Crystal & Space group & System & Functional & Remark & ΔE$_f$ [eV] \\
\hline
orthorhombic ordered ScSe$_{0.75}$S$_{0.25}$ & Cmmm, orthorhombic & neutral Se vacancy (V$_{\mathrm{Se}}$) (site 2 of 2), 32-atom supercell, referenced to the pure elements & HSE06 & doubtful: it includes the strain energy of another functional's geometry & 4.0 \\